Simulation summary

* AsP in Cmc21, orthorhombic: r2SCAN electron density-of-states effective mass 0.75 m0, electron effective mass in the lightest direction 0.21 m0, effective electron mass mn* in the direction of largest mass 1.64 m0, splitting between the lowest and next conduction bands at the conduction band minimum 2.15 eV, density of states effective mass of holes mdh 0.65 m0, hole effective mass in the lightest direction 0.20 m0
* KLiO4Zn3 in Cm, monoclinic: HSE06 formation energy per atom -1.57 eV per atom
* AlLu3S6 in R3, rhombohedral: PBEsol minimum principal strain per unit electric field along the polar axis 0.3 pC/N, highest piezoelectric coupling k² for thickness-shear vibration 0.2 %, max. clamped-film piezoelectric constant e31,f 0.23 C m⁻², maximum piezoelectric energy-harvesting FOM (e31,f)²/(ε_0ε_r) 0.4 GPa
* AsTe in Fm-3m, cubic: r2SCAN+rVV10, harmonic frequency of the lowest-lying optic mode at the Brillouin-zone centre (r²SCAN, imaginary taken as negative) 148 cm⁻¹, r2SCAN wavenumber of the highest optical mode at Γ excluding the non-analytical term 148 cm⁻¹, lowest r2SCAN vibrational frequency among modes that double the unit cell (negative for an imaginary mode) 36 cm⁻¹, r²SCAN minimum phonon frequency (negative if imaginary, otherwise set to 0) 0 cm⁻¹, upper limit of the r2SCAN phonon spectrum 162 cm⁻¹, avg. phonon freq. (DFT, r2SCAN) 96 cm⁻¹
* FI2KO5 in P21, monoclinic: r2SCAN+rVV10 volumetric mass density 4.01 g/cm3, energy above the convex hull of competing phases 26 meV per atom, cohesive energy (E_coh) 3.02 eV per atom
* Fr2SnBi2 in C2/m: r2SCAN+rVV10 formation energy per atom -0.36 eV per atom
* CrS3Y in Pnma, orthorhombic: r2SCAN, averaged at 300 K mean hole effective mass mh* 0.55 m0
* Br2Pb2S in R-3m, rhombohedral: r2SCAN+rVV10 formation energy per atom -0.87 eV per atom
* Ba2ZnAs2 in Ibam: r2SCAN+rVV10 formation energy per atom -1.17 eV per atom
* IrPd6Pt9P2 in C2/m: r2SCAN cell volume per atom 14.9 Å3/atom
* MgZrF6 in Fm-3m: r2SCAN formation energy per atom -3.97 eV per atom
* double perovskite strontium aluminum niobate: r2SCAN cell volume per atom 11.8 Å3/atom
* NaN5 in Amm2: r2SCAN theoretical band gap 4.98 eV
* CaAg6P in Cmcm: r2SCAN cell volume per atom 18.5 Å3/atom
* FSbSrZn in P4/nmm, tetragonal: r2SCAN+rVV10 volumetric mass density 5.69 g/cm3, energy above the convex hull of competing phases -18 meV per atom, cohesive energy (E_coh) 3.82 eV per atom
* PSZr in P4/nmm, tetragonal: r2SCAN volumetric mass density 5.02 g/cm3, energy above the convex hull of competing phases 67 meV per atom, cohesive energy (E_coh) 5.42 eV per atom, density of states at the Fermi level 0.32 per eV per atom